Computed values

With vdW-DF3-opt2, we obtain for La2Co2Ge2N(010) surface (C2/m, no. 12) (7.9 Å film) a near-Fermi-level density of states (DOS, window half-width ≈ 0.2 eV) of 0.825 states/eV per atom. With r2SCAN+SOC, we obtain for V4MoIr5 intermetallic (P4/mmm, no. 123) a near-Fermi-level density of states (DOS, window half-width ≈ 0.2 eV) of 0.960 states/eV per atom. Calculations on the (010) surface plane of copper iodide (Cu2I3) (Cc, no. 9) (6.1 Å film) with BEEF-vdW yield a near-Fermi-level density of states (DOS, window half-width ≈ 0.2 eV) of 1.510 states/eV per atom. Calculations on sodium iron hydride (NaFeH3) (P6_3/mmc, no. 194) with HSE06 (remark: doubtful: the run may have ended in a false, metastable or unconverged electronic or spin state) yield a near-Fermi-level density of states (DOS, window half-width ≈ 0.2 eV) of 0.184 states/eV per atom, a spin polarization P close to the Fermi level of -60.50 % and a largest local magnetic moment (spin contribution) of 2.243 μ_B.